DFT results

Crystal; Space group; System; lab value; Method; Remark; Result
NbS; P-6m2; -; -; r²SCAN; -; "density of states within about 0.2 eV of the Fermi energy 0.599 states/eV per atom; average band velocity magnitude at EF 5.780 10⁵ m/s"
(11-20) Be3ZnS2Se2 surface; R3m; 3.6 Å film; -; GGA-PBEsol; -; theoretical band-gap energy 3.6 eV
BiGaO3; C2/m; (001) surface, 13.8 Å film; -; GGA-PBE; -; "mean distance to the closest neighbouring atom 2.049 Å; separation of the film's two opposite outermost atomic planes 11.26 Å"
WZrSi2; -; (010) slab, about 10 Å thick (on the ordered crystal's own axes), with Ta for the outermost Zr; -; revPBE; -; density of states within about 0.2 eV of the Fermi energy 0.863 states/eV per atom
(11-20) Cd2SSe surface; R-3m; 7.9 Å film; -; GGA-PBE; -; surface energy γ 0.4 J m-2
InGaSe2; Cm; sheet, 1 layer; -; PBE+D3(BJ); -; direction-averaged hole mass mh (harmonic mean) 2.461 m_0
WVS2Se2; P3m1; tungsten-site bismuth, 1 in 4; -; PBE+D3(BJ); -; "a-axis length 3.323 Å; unit-cell parameter c 12.00 Å; mean distance between the dopant and its 6 nearest neighbours 2.704 Å; atomic volume change ΔΩ/Ω0 5.272 %"
trigonal Te; -; neutral single vacancy, 27-atom cell, from the pure elements; Te (P3121): vacancy formation energy 0.8 eV (single crystal, approximate, from quenched-in acceptor concentration attributed to vacancies, quenching); PBE+D3; doubtful: it includes the strain energy of another functional's geometry; formation energy 0.7 eV